Simulation summary

At the optB88-vdW//rev-vdW-DF2 level, MoO₂Cl(ads) → MoOCl(ads) + O(ads) on tetragonal MoSi₂(110) (Mo/Si termination) (remark: the same calculation in rev-vdW-DF2 missed its lab check) shows a forward activation barrier from the adsorbed reactant of 0.24 eV.
At the RPBE//rev-vdW-DF2 level, cyclo[C(CH₂CH₃)CH₂CH₂CH₂CH₂]* + * → cyclo[C(CH₂CH₃)CH₂CH₂CH₂CH]* + H* over Rh(111) shows a forward activation barrier from the adsorbed reactant of 0.22 eV.
At the rev-vdW-DF2 level, CH₃NC* → CH₃N* + C* on Mo(321) (remark: this method missed its lab check) shows a forward activation barrier from the adsorbed reactant of 0.80 eV.
According to RPBE//rev-vdW-DF2, the H-transfer step from adsorbed CH₃CCH to the Ru(101̄5) surface, CH₃CCH* → CH₃CC* + H* has a forward activation barrier from the adsorbed reactant of 0.14 eV and an ETS relative to the gas-phase reactant of -2.05 eV.
At the r2SCAN+rVV10//rev-vdW-DF2 level, the surface dissociation step C₂H₂(ad) → 2 CH(ad) on Al₃Sc(111), Al/Sc termination (remark: the same calculation in rev-vdW-DF2 missed its lab check) shows a forward activation barrier from the adsorbed reactant of 1.05 eV and an ETS relative to the gas-phase reactant of -1.47 eV.
According to rev-vdW-DF2, the reaction SiH2Cl2* → SiHCl2* + H* on Si-terminated CoSi2(111) precovered with 5.4 SiCl per nm² (1.12 nm² cell) (remark: this method missed its lab check on clean surfaces' barriers) has a forward activation barrier from the adsorbed reactant of 0.75 eV, a reverse barrier referenced to the products adsorbed separately of 1.05 eV and an ETS relative to the gas-phase reactant of 0.24 eV.
According to RPBE//rev-vdW-DF2, the reaction BCl3* → BCl2* + Cl* on Co(0001) has a forward activation barrier from the adsorbed reactant of 0.08 eV and an ETS relative to the gas-phase reactant of 0.14 eV.
At the r2SCAN+rVV10//rev-vdW-DF2 level, the reaction SiC* → C* + Si* on Si-terminated NiSi2(111) (remark: the same calculation in rev-vdW-DF2 missed its lab check; the surface itself rearranges) shows a forward activation barrier from the adsorbed reactant of 1.09 eV.
At the r2SCAN+rVV10//rev-vdW-DF2 level, the reaction SiF2I2* → SiFI2* + F* on Si-terminated tetragonal WSi2(112) (remark: the same calculation in rev-vdW-DF2 missed its lab check; a lower path, on which other bonds change too, may exist) shows a forward activation barrier from the adsorbed reactant of 0.90 eV and an ETS relative to the gas-phase reactant of 0.34 eV.
At the rev-vdW-DF2 level, the reaction ring-C6* → chain-C6* on Al/Ir-terminated IrAl(110) (chain-C6: a chain of bare carbon atoms, ring-C6: a ring of bare carbon atoms) (remark: this method missed its lab check) shows a forward activation barrier from the adsorbed reactant of 0.62 eV.
According to rev-vdW-DF2, the reaction cyclo[CCCHCHCH]* → CCHCHCHC* on Sc/Si-terminated ScSi(010) (axes c < a < b) (remark: this method missed its lab check) has a forward activation barrier from the adsorbed reactant of 1.00 eV.
At the rev-vdW-DF2 level, the surface reaction Ta(N(CH₃)₂)(NH)(ads) → Ta(NH)(ads) + N(CH₃)₂(ads) on N-terminated ε-TaN(101̄1) (remark: this method missed its lab check) shows a forward activation barrier from the adsorbed reactant of 0.82 eV.
According to RPBE//rev-vdW-DF2, COOH* dissociation to CO* and OH* on the mixed Ni/Si termination of NiSi(010) (b < a < c setting) (remark: the saddle is mainly another motion than the bond's breaking) has a forward activation barrier from the adsorbed reactant of 0.47 eV.
According to RPBE//rev-vdW-DF2, the reaction AlCpCl2* → AlCl2* + (Cp)* on Al-terminated Al3Ti(110) (remark: the saddle has no imaginary mode on a rigid slab) has a forward activation barrier from the adsorbed reactant of 0.53 eV and an ETS relative to the gas-phase reactant of -0.36 eV.
According to rev-vdW-DF2, the surface reaction CH₂NH(ads) → CHNH(ads) + H(ads) on C49-TiSi₂(021) with Si termination (lattice parameters a < c < b) (remark: this method missed its lab check; the surface itself rearranges) has a forward activation barrier from the adsorbed reactant of 0.78 eV.
At the r2SCAN+rVV10//rev-vdW-DF2 level, the splitting of surface-bound BF into adsorbed boron and fluorine atoms on Ir(211) (remark: the same calculation in rev-vdW-DF2 missed its lab check; the barrier may be too low, as DFT didn't follow the whole path) shows a forward activation barrier from the adsorbed reactant of 1.65 eV.